DFT results

With PBEsol, we obtain for the Σ27 (115)[1-10] symmetric tilt grain boundary in fcc Cu (remark: not checked against measurements; may depend on the cell's size) a work of separation of 3.25 J/m².

With RPBE, we obtain for the (21-33) twin–matrix interface in WC-type WC (remark: not checked against measurements) a work of separation of 3.96 J/m².

With RPBE, we obtain for the Σ11 (441)/(-2-25)[1-10] asymmetric tilt grain boundary in bcc Mo (remark: not checked against measurements) a work of separation of 3.70 J/m².

With RPBE, we obtain for the (42-63) twin interface in Ru (hcp) (remark: not checked against measurements) a work of separation of 4.18 J/m².